Simulation summary

compound  symmetry  system  functional  largest spin moment on one atom [μB]
NiV2O6  Amm2  (010) surface, 5.3 Å film  DFT (PBEsol)  1.378